DFT results

[HSE] cubic BN, Nᵢ, charge 0, spin 1/2, about D2 symmetry, nucleus: B with 4 N at 1.53 to 1.57 Å, 3.58 Å from the atom with the most spin, mean of 4 alike: quadrupole coupling eQVzz/h of ¹¹B = 0.20 MHz, field-gradient asymmetry η = 0.63, net spin on the atom (in its Voronoi cell) = 0.007 electrons, net s spin on the atom (in its PAW sphere) = 0.001 electrons, net p spin on the atom (in its PAW sphere) = 0.005 electrons